With LAK on r2SCAN geometries, we obtain for an O atom (bonded to 1 In and 2 Ga; 2.77 Å from the defect) at an O vacancy (charge +2; the missing O was bonded to 3 In and 1 Ga; nearest metals In at 2.4 Å, Ga at 2.5 Å, In at 2.5 Å, In at 2.6 Å and Ga at 3.3 Å) in amorphous InGaO_x (In/Ga = 2/1) (remark: such values missed their lab check; a learned potential made the glass; includes a lasting rearrangement of the glass) a quadrupole coupling C_Q of ¹⁷O of 5.03 MHz.

With LAK on r2SCAN geometries, we obtain for an O atom (bonded to 3 Ga at 1.87 to 1.92 Å) in amorphous GaZnO_x (Ga/Zn = 5/1) (pristine, quenched model 6) (remark: such values missed their lab check; a learned potential made the glass) a quadrupole coupling C_Q of ¹⁷O of 5.81 MHz.

With LAK on r2SCAN geometries, we obtain for an O atom (bonded to 1 Ga and 3 Zn at 1.93 to 2.16 Å) in amorphous GaZnO_x (Ga/Zn = 1/1) (pristine, quenched model 8) (remark: such values missed their lab check; a learned potential made the glass) a quadrupole coupling C_Q of ¹⁷O of 4.12 MHz.

Calculations on an O atom (bonded to 4 Zn; 2.27 Å from the defect) at an O vacancy (charge +2; the missing O was bonded to 4 Zn; nearest metals Zn at 2.2 Å, Zn at 2.2 Å, Zn at 2.3 Å, Zn at 2.6 Å and In at 2.9 Å) in amorphous InZnO_x (In/Zn = 1/5) with HSE06 on r2SCAN geometries (remark: such values missed their lab check; a learned potential made the glass; the sign means little, as η is near 1) yield a quadrupole coupling C_Q of ¹⁷O of -1.50 MHz.

Calculations on an O atom (bonded to 1 In and 2 Ga at 1.82 to 2.12 Å) (the lower in coupling of 2 such) in amorphous InGaO_x (In/Ga = 1/2) (pristine, quenched model 6) with LAK on r2SCAN geometries (remark: such values missed their lab check; a learned potential made the glass) yield a quadrupole coupling C_Q of ¹⁷O of 4.73 MHz.

Calculations on an O atom (bonded to 3 Ga and 1 Zn; to 2 Ga and 1 Zn without the defect; 3.51 Å from the defect) at an O vacancy (charge +2; the missing O was bonded to 2 Ga and 1 Zn; nearest metals Zn at 2.2 Å, Ga at 2.9 Å, Ga at 3.4 Å, Ga at 3.4 Å and Zn at 3.4 Å) in amorphous Ga-Zn oxide (Ga:Zn = 2:1) with r2SCAN (remark: such values missed their lab check; a learned potential made the glass; includes a lasting rearrangement of the glass) yield a quadrupole coupling C_Q of ¹⁷O of 2.32 MHz and a field-gradient asymmetry η of 0.54.

Calculations on an O atom (bonded to 2 In and 1 Zn; 2.77 Å from the defect) at interstitial H (charge -1; as H on metal; nearest metals Zn at 1.6 Å, In at 2.0 Å, In at 3.3 Å, In at 3.3 Å and Zn at 3.4 Å) in amorphous oxide with a metal composition of In:Ga:Zn = 5:1:6 with LAK on r2SCAN geometries (remark: such values missed their lab check; a learned potential made the glass; usually not the lowest form at this charge) yield a quadrupole coupling C_Q of ¹⁷O of -4.30 MHz.

Calculations on an O atom (bonded to 3 In and 1 Zn; 4.00 Å from the defect) at an O vacancy holding two H (charge 0; as two H on metals; the missing O was bonded to 3 In and 1 Ga; nearest metals Ga at 1.8 Å, In at 2.3 Å, In at 2.4 Å, In at 2.5 Å and In at 3.6 Å) in amorphous In-Ga-Zn oxide (In:Ga:Zn = 10:1:1) with HSE06 on r2SCAN geometries (remark: such values missed their lab check; a learned potential made the glass; includes a lasting rearrangement of the glass; the sign means little, as η is near 1) yield a quadrupole coupling C_Q of ¹⁷O of 1.89 MHz.

With r2SCAN, we obtain for an O atom (bonded to 2 In and 2 Zn; 3.70 Å from the defect) at an O vacancy (charge +2; the missing O was bonded to 3 In; nearest metals In at 1.9 Å, In at 2.2 Å, In at 2.5 Å, In at 3.0 Å and In at 3.2 Å) in amorphous In-Zn oxide (In:Zn = 2:1) (remark: such values missed their lab check; a learned potential made the glass) a quadrupole coupling C_Q of ¹⁷O of -3.01 MHz and a field-gradient asymmetry η of 0.16.

Calculations on an O atom (bonded to 1 Ga and 3 Zn at 1.85 to 2.31 Å) in amorphous GaZnO_x (Ga/Zn = 1/2) (pristine, quenched model 3) with LAK on r2SCAN geometries (remark: such values missed their lab check; a learned potential made the glass) yield a quadrupole coupling C_Q of ¹⁷O of -3.43 MHz.

With r2SCAN, we obtain for an O atom (neighbours Ga at 1.96 Å (which has 4 O), Zn at 1.97 Å (4 O), Zn at 2.14 Å (4 O), Zn at 2.14 Å (4 O); 1.78 Å from the defect) at an O vacancy (charge +2; the missing O was bonded to 1 Ga and 3 Zn; nearest metals Ga at 1.8 Å, Zn at 2.0 Å, Zn at 2.3 Å, Zn at 2.5 Å and Ga at 2.9 Å) in amorphous oxide with a metal composition of In:Ga:Zn = 1:1:4 (remark: such values missed their lab check; a learned potential made the glass) a quadrupole coupling C_Q of ¹⁷O of -4.15 MHz and a field-gradient asymmetry η of 0.62.

With HSE06 on r2SCAN geometries, we obtain for an O atom (bonded to 3 In and 1 Ga; 3.34 Å from the defect) at interstitial H (charge -1; as a hydroxyl; nearest metals In at 2.6 Å, In at 2.7 Å, In at 2.7 Å, In at 3.0 Å and In at 3.1 Å) in amorphous oxide with a metal composition of In:Ga:Zn = 4:1:1 (remark: such values missed their lab check; a learned potential made the glass; it may ionize in a larger cell; metals trap two of the electrons, and in HSE06 such forms are almost never as stable as charge +1) a quadrupole coupling C_Q of ¹⁷O of 2.51 MHz.